{"compound": "gaseous GaFCl", "system": "name: chlorofluorogallium", "method": "ωB97X-D3(BJ)", "Ga–F separation [Å]": 1.761, "Ga–Cl separation [Å]": 2.152, "Cl–Ga–F angle [deg]": 117}
{"compound": "H₃PO₄-assisted Si-N hydrolysis step in aqueous etching of SiCN (modeled by the Si(NH₂)₃-N(CH₃)SiH₃ cluster)", "system": "with 3 extra explicit water molecules and 1 M etchant, via an associative route", "method": "r²SCAN-D4/SMD//B3LYP-D4", "remark": "this method missed its lab check; in ωB97M-V/SMD it lies below a neighboring minimum, so is no barrier from that side", "TS5 Gibbs energy minus the sum of the isolated reactant Gibbs energies (2 H transfers, T = 25 °C) [kJ mol⁻¹]": -68.3, "Gibbs energy of the seventh transition state relative to the separated reactants (H transfer, 25 °C) [kJ/mol]": -63.9, "Gibbs energy of the eighth transition state relative to the separated reactants (H transfer, 25 °C) [kJ/mol]": -56.2}
{"compound": "amorphous Si4O5N2", "system": "reaction Si-N + NH3 → Si-NH2 + H-N of one molecule with one Si-N bond, mean over 3 typical bonds", "method": "r²SCAN on r²SCAN+rVV10 geometries", "remark": "the same calculation in r2SCAN+rVV10 missed its lab check on reaction energies; a learned potential made the glass; at some sites the attacked bond doesn't fully break", "E(product) − E(empty glass) − E(free molecule) [eV]": 2.04}
{"compound": "0.25 ML O(hcp)/Ru(0001)-(2×2)", "system": "surface Ru atom (bonded to H, O and 9 Ru; 1.1 Å below the adsorbate-free surface's top heavy atom) beside the adsorbed product of the step NH3 → NH2* + H* (NH3 dissociates at a bond to H), coverage 0.99 × 10¹⁴ cm⁻²", "method": "PBEsol ΔSCF on r²SCAN+rVV10 geometries", "remark": "the product may have lower forms", "Ru 3d5/2 XPS peak position on a Fermi-referenced binding-energy scale calibrated with one measured line [eV]": 280.06, "Ru 3d5/2 binding energy shift relative to the substrate peak [eV]": 0.07}
{"compound": "monoclinic vanadium tetraphosphide", "space_group": "C2/c", "method": "rev-vdW-DF2", "remark": "not checked against measurements", "ΔG_f at T = 200 °C (harmonic, reference states: solid V, black P) [eV/atom]": -0.357, "ΔG_f at T = 300 °C (harmonic, reference states: solid V, black P) [eV/atom]": -0.351, "ΔG_f at T = 400 °C (harmonic, reference states: solid V, black P) [eV/atom]": -0.344}
{"compound": "wurtzite Al₀.₇₅Sc₀.₂₅N with Be on 18.8% of the cation sites and compensating vacancies on 6.25% of the N sites", "system": "cell and ions relaxed to zero stress, one Al₂₇Sc₁₂Be₉N₄₅ SQS cell, single ferroelectric domain", "method": "r²SCAN+rVV10", "remark": "not checked against measurements", "stiffness coefficient C11 [GPa]": 266, "stiffness coefficient C12 [GPa]": 133, "stiffness coefficient C13 [GPa]": 121, "stiffness coefficient C33 [GPa]": 179, "stiffness coefficient C44 [GPa]": 100}
{"compound": "hexagonal gallium mononitride", "space_group": "P6₃mc", "system": "slip by 1/3[1-100] on the (0001) plane, slip between the narrowly spaced planes (glide set), 2×10²⁰ conduction electrons per cubic centimetre", "method": "LDA on r²SCAN geometries", "remark": "not checked against measurements", "unstable stacking fault energy γ_usf with relaxation only normal to the slip plane [mJ/m²]": 1943, "γ-surface energy at the full slip vector, atoms relaxed only perpendicular to the slip plane [mJ/m²]": 37.4}
{"compound": "vacuum-separated HfO₂ (-101) slab containing 6 cation layers and constructed from the monoclinic structure (space group P21/c)", "system": "bare surfaces", "method": "LDA on r²SCAN+rVV10 geometries", "remark": "not checked against measurements", "surface formation energy (mean of both faces) [J m⁻²]": 1.61, "relative energy ΔE referenced to monoclinic P21/c bulk [meV per cation]": 579.7, "size of the vacuum-level shift from one face to the other [eV]": 0.00}
{"compound": "antiparallel-stacked bilayer PtS₂ (AbC CbA)", "system": "4 GPa pressure applied perpendicular to the layers, first letter is the lowest site, anion sites in capitals", "method": "r²SCAN+rVV10", "remark": "not checked against measurements", "stacking energy (enthalpy) referenced to AbC AcB [meV per unit cell]": 304.52, "vertical separation between the closest atomic planes of neighboring layers [Å]": 3.292}
{"compound": "H loss from CH₃NH* to give CH₂NH* and H* on the Si-terminated (10-11) facet of hexagonal-phase MoSi₂", "method": "harmonic transition-state theory on r²SCAN+rVV10//rev-vdW-DF2", "remark": "the same calculation in rev-vdW-DF2 missed its lab check on barriers", "200 °C forward rate constant, log10(k/s⁻¹)": -0.8, "300 °C forward rate constant, log10(k/s⁻¹)": 1.6, "400 °C forward rate constant, log10(k/s⁻¹)": 3.2, "log10 of the reverse rate coefficient in s⁻¹ per surface site at 300 °C, for unit coverages of the reacting species": 2.2}
{"compound": "the gas-phase ion-pair formation e⁻ + AlBr3(OMe2) → AlBr2(OMe2)⁺ + Br⁻ + e⁻", "method": "r²SCAN-D4//ωB97X-D3(BJ)", "remark": "not checked against measurements", "reaction threshold energy from thermochemistry at 0 K [eV]": 7.09}
{"compound": "BOC(CH₃)(CHC(CH₃)(O))* → acac* + B* on the Rh(111) surface", "system": "acac: acetylacetonate", "method": "rev-vdW-DF2", "remark": "not checked against measurements", "reaction energy E_rxn, non-interacting separate adsorbates [eV]": 1.02}
{"compound": "gas-phase reaction SbCl2(NH2) → SbCl2 + NH2", "method": "a collision-limit estimate on PBE0-D3(BJ)", "remark": "not checked against measurements", "upper bound on log10(k∞/s⁻¹) at 200 °C": -12.6, "upper bound on log10(k∞/s⁻¹) at 300 °C": -7.3, "upper bound on log10(k∞/s⁻¹) at 400 °C": -3.7}
{"compound": "a-InGaZnO₄ with OH coverage of 6.9 nm⁻²", "system": "surface In atom (bonded to 5 O, and to Cl of the adsorbate; 1.2 Å below the adsorbate-free surface's top heavy atom) beside reacted TaCl5 (split into Cl4Ta (on In and O) and Cl (on Ga)), coverage 0.86 × 10¹⁴ cm⁻²", "method": "r²SCAN+rVV10", "remark": "one small patch, and a learned potential made the glass; the surface is metastable, as it has a lower form; other products may be lower", "min. In-O bond distance [Å]": 2.07, "maximum In–O bond length [Å]": 2.26, "bond length between surface In and adsorbate Cl [Å]": 2.67}
{"compound": "a-InGaZnO (In:Ga:Zn = 5:1:3)", "system": "O atom (bonded to 3 In and 1 Zn at 1.96 to 2.28 Å), undefected host, quenched structure no. 1", "method": "HSE06 on r²SCAN geometries", "remark": "such values missed their lab check; a learned potential made the glass", "¹⁷O C_Q [MHz]": -2.12}
{"compound": "oxygen vacancy near the interface of germanium (001) with Al₂O₃", "system": "3.5 Å inside amorphous Al₂O₃ from interface 1 between Al₂O₃ and the upper (001) surface of Ge, 3-fold Al-coordinated site", "method": "DFT-r2SCAN", "remark": "one site in one model; includes a wider rearrangement of the stack; not converged with the cell's size; a lower structure may be missing; the same calculation in HSE06 missed its lab check", "effective U for charge state +1 [eV]": -1.61}
{"compound": "amorphous In-Ga-Zn oxide (In:Ga:Zn = 2:1:2)", "system": "O atom (bonded to 1 In and 2 Zn; to 1 In, 1 Ga and 2 Zn without the defect; 1.59 Å from the defect) at interstitial H (charge -1; as a hydroxyl; nearest metals Zn at 2.4 Å, In at 2.5 Å, Zn at 2.7 Å, Zn at 2.7 Å and In at 2.9 Å)", "method": "HSE06 on r²SCAN geometries", "remark": "such values missed their lab check; a learned potential made the glass; metals trap two of the electrons, and in HSE06 such forms are almost never as stable as charge +1; includes a lasting rearrangement of the glass; the sign means little, as η is near 1", "¹⁷O C_Q [MHz]": 2.99}
{"compound": "amorphous In-Ga oxide (In:Ga = 1:1)", "system": "O atom (bonded to 2 In and 2 Ga; 3.37 Å from the defect) at an O vacancy holding one H (charge +1; as H on metal; the missing O was bonded to 3 In and 1 Ga; nearest metals Ga at 1.9 Å, In at 2.2 Å, In at 2.5 Å, In at 2.8 Å and In at 3.2 Å)", "method": "DFT-r2SCAN", "remark": "such values missed their lab check; a learned potential made the glass", "¹⁷O C_Q [MHz]": 2.18, "quadrupole asymmetry parameter η": 0.30}
{"compound": "InAs (F-43m) at a substitutional Sn doping level of 6.6×10²⁰ cm⁻³ (In-site dopant fraction x = 3.7%)", "system": "ordered neutral dopants, undoped-host lattice (r2SCAN+rVV10), site sym. -43m", "method": "DFT-r2SCAN", "remark": "not checked against measurements", "average distance from Sn to its nearest neighbors [Å]": 2.649, "Sn off-centering distance [Å]": 0.00, "⟨d_NN⟩ of the replaced atom in the pure host [Å]": 2.634}
{"compound": "acetic acid adsorbed on bare hexagonal La2O3(0001)", "system": "coverage 0.83 per nm², intact", "method": "r²SCAN+rVV10", "remark": "at best metastable, as a reacted form is lower in r2SCAN+rVV10", "d_min(C_ads-La_surf) [Å]": 3.01, "d_min(O_ads-La_surf) [Å]": 2.43, "d_min(C_ads-O_surf) [Å]": 1.42, "largest change in C-O bond length on adsorption [Å]": 0.149, "largest Δd(C-C) on adsorption [Å]": 0.023, "largest change in C-H bond length on adsorption [Å]": 0.009}
{"compound": "(011) face of Hf₀.₅Zr₀.₅O₂ in the polar o-phase (Pca2_1)", "system": "polar axis c, with water at a chemical potential of -1.0 eV from a free molecule's energy at 0 K, lowest termination found, mean of both sides, with H⁺ taken off on the polarization's positive face and H⁺ added on its negative one", "method": "r²SCAN+rVV10", "remark": "not checked against measurements", "water coverage [H2O per nm²]": 8.0}
{"compound": "amorphous Ta₂O₅ with 4.7×10¹⁴ OH/cm²", "system": "reaction Ru(EtCp)2 → Ru(EtCp)* + EtCp* (Ru(EtCp)2 = bis(ethylcyclopentadienyl)ruthenium), 1.27 nm² of surface per supercell", "method": "r²SCAN+rVV10", "remark": "not checked against measurements; one patch of a glass that a learned potential made; the slab has a lower form", "adsorbed-product state energy with respect to the isolated reactants [eV]": 1.12}
{"compound": "germanium (space group Fd-3m) substitutionally doped with antimony to 6.8×10²⁰ atoms/cm³ (1.56 atomic percent)", "system": "neutral dopants in a periodic supercell, undoped r2SCAN lattice parameters, without SOC, CBM taken at L", "method": "HSE06 on r²SCAN geometries", "remark": "this method missed its lab check; the band edge that is followed isn't the host's outermost in this method", "computed change in E_g with doping (host-like valence edge to host-like conduction edge) [eV]": -0.021}
{"compound": "an O vacancy holding one H in amorphous In-Ga oxide (In:Ga = 3:1)", "system": "charge 0, with H bonded to Ga at 1.54 Å, and 2.26 Å from the nearest O", "method": "DFT-r2SCAN", "remark": "a learned potential made the glass", "Bader atomic charge of H [e]": -0.39}